Sc3AsS2 in Immm, point defect S_i^0, 30-atom supercell, referenced to the pure elements by hybrid DFT (HSE06) (remark: doubtful: it includes the strain energy of another functional's geometry) => formation energy 2.46 eV
Ba4Pd3 in I-43d, point defect V_Pd^0, supercell of 28 atoms, under barium-rich conditions by BEEF-vdW (remark: doubtful: it includes the strain energy of another functional's geometry) => formation energy 0.00 eV
Cs2Pd2CoS4 in Fmmm, point defect O_i^0, 36-atom supercell, referenced to the pure elements by DFT (PBEsol) => formation energy -1.38 eV
ScCu4P2 in P42/mnm, point defect Sc_Cu^0, 28-atom supercell, referenced to the pure elements by r2SCAN+D3(BJ)-ATM (remark: doubtful: it includes the strain energy of another functional's geometry) => formation energy -0.29 eV
ordered Cd0.6Zn0.4Se0.8Te0.2 in R3m, point defect V_Zn^0 (next to 3 Se and 1 Te), 40-atom supercell, referenced to the pure elements by PET-OMat-S (machine-learned potential) => formation energy 2.04 eV
TaSn2 in I4/mcm, point defect Sn_Ta^0, supercell of 24 atoms, under tin-rich conditions by DFT (r2SCAN) => formation energy 0.91 eV
Ca2Ni4ZnP3 in P-4m2, point defect V_Ni^0 (site 2 of 3), 30-atom supercell, referenced to the pure elements by DFT (LDA) (remark: doubtful: it includes the strain energy of another functional's geometry) => formation energy 1.25 eV
ordered PbS0.2Se0.6Te0.2 in Cm, point defect Pb_Se^0 (site 3 of 3), 30-atom supercell, referenced to the pure elements by TM (remark: doubtful: it includes the strain energy of another functional's geometry) => formation energy 3.07 eV
V15W in Cmmm, point defect v_V^0 (site 1 of 7), supercell of 32 atoms, under tungsten-rich conditions by hybrid DFT (HSE06) (remark: doubtful: it includes the strain energy of another functional's geometry) => formation energy 2.90 eV
ordered In0.5Al0.5BN2 in Pmm2, point defect V_B^0, 32-atom supercell, referenced to the pure elements by MACE-MPA-0+D3(BJ) (machine-learned potential) => formation energy 2.54 eV
Cs5AgO2Te in P4/mmm, neutral O vacancy, 36-atom cell, from the pure elements by DFT (PBEsol) => formation energy 3.44 eV
MgScZn3 in P21/m, point defect V_Sc^0, 40-atom supercell, referenced to the pure elements by SevenNet-l3i5 (machine-learned potential) => formation energy 1.88 eV
BaAu3Si in I4mm, neutral Ba interstitial, 25-atom cell, from the pure elements by r2SCAN+SOC (remark: doubtful: it includes the strain energy of another functional's geometry) => formation energy 2.13 eV
Ca2HfIr3 in P63/mmc, neutral Hf-on-Ir antisite, 36-atom cell, from the pure elements by TM (remark: doubtful: it includes the strain energy of another functional's geometry) => formation energy 1.54 eV
CaRuB in P4/nmm, point defect V_B^0, 24-atom supercell, referenced to the pure elements by rSCAN (remark: doubtful: it includes the strain energy of another functional's geometry) => formation energy 2.79 eV
Ti4WAl2C3 in R3m, point defect W_Al^0 (next to 6 Al and 6 Ti), 40-atom supercell, referenced to the pure elements by r2SCAN+SOC (remark: doubtful: it includes the strain energy of another functional's geometry) => formation energy 2.37 eV
Ti5TaIr2 in P-4m2, point defect V_Ti^0 (site 1 of 2), 32-atom supercell, referenced to the pure elements by hybrid DFT (HSE06) (remark: doubtful: it includes the strain energy of another functional's geometry) => formation energy 3.07 eV
Y2Rh3Si in P63/mmc, point defect V_Rh^0, 36-atom supercell, referenced to the pure elements by vdW-DF-C09 (remark: doubtful: it includes the strain energy of another functional's geometry) => formation energy 2.84 eV
YLuO3 in R3c, point defect Y_Lu^0, 30-atom supercell, referenced to the pure elements by r2SCAN+rVV10 => formation energy 0.03 eV
InGa3Al2P6 in Pmm2, point defect V_P^0 (site 6 of 6), 24-atom supercell, referenced to the pure elements by DFT (r2SCAN) => formation energy 3.91 eV
Sc4AuGa3 in Pmm2, point defect V_Sc^0 (next to 1 Au and 6 Ga), 32-atom supercell, referenced to the pure elements by PET-OMat-S (machine-learned potential) => formation energy 2.28 eV
ordered In0.375Ga0.375Al0.25Sb in Cm, point defect F_i^0, 48-atom supercell, referenced to the pure elements by DFT (PBEsol) => formation energy -2.43 eV
Ir3RhAl6 in P3m1, point defect Rh_Al^0 (site 5 of 6), 30-atom supercell, referenced to the pure elements by DFT (LDA) (remark: doubtful: it includes the strain energy of another functional's geometry) => formation energy 2.31 eV
Cs5AuO2Se in P4/mmm, neutral Se vacancy, 36-atom cell, from the pure elements by hybrid DFT (HSE06) (remark: doubtful: it includes the strain energy of another functional's geometry) => formation energy 4.01 eV